## gaseous HfF(OH)2⁻, anion of: fluorodihydroxohafnium
ωB97M-V//ωB97X-D3(BJ) results
ground-state spin multiplicity: 1

## beta-Ga2O3 in C2/m, Tc on Ga's site, on the Ga site with 6 O neighbours at a mean 2.00 Å, net spin 2 μB at charge +2 and 3 μB at charge +1
DD-r2SCAN + one-dimensional multiphonon theory with HSE06 coupling results
remark: the host also self-traps holes; from an extrapolated curve; the repulsion is overstated; such values missed their lab check badly, and real capture can be far faster
direct multiphonon capture cross-section at 300 K (hole capture at charge +1): 1.1e-20 cm²